water-driven Si-H bond cleavage of the silicon native oxide model Si(OSiH₃)(SiH₃)₂-H in aqueous solution with NH₃ assisting, associative pathway, 3 additional explicit waters, etchant concentration 1 mol/L | ωB97M-V/SMD//B3LYP-D4 (remark: this method missed its lab check) | gas-phase electronic term ΔE‡_gas of the Gibbs energy of activation at 25 °C 27.2 kJ mol⁻¹ | continuum solvation correction ΔΔG_solv to the free-energy barrier at 25 °C -17.2 kJ mol⁻¹ | zero-point energy contribution to the Gibbs free energy of activation at 25 °C -1.1 kJ mol⁻¹ | thermal enthalpy correction to ΔG‡ (excluding ZPE) at 25 °C -2.8 kJ mol⁻¹ | −TΔS‡ at 25 °C 61.4 kJ mol⁻¹